CdMgSeTe3Zn2 (Cm, No. 8)
functional: r²SCAN
ρ: 5.090 g/cm^3
average nearest-neighbor distance: 2.592 Å
a: 8.752 Å
unit cell dimension b: 8.697 Å
unit-cell parameter c: 7.629 Å
∠(a, c) of the conventional cell: 125.0 deg

Hg3Pb3SeTe5 (Pmm2, No. 25)
functional: PBE0
computed minimum direct energy gap: 1.624 eV

LiRbK2OI2 (I4mm)
functional: r²SCAN
me*: 0.39 m0

Ag5FH4 (R-3m, No. 166)
functional: GGA-PBEsol
average volume per atom: 10.7 Å³ per atom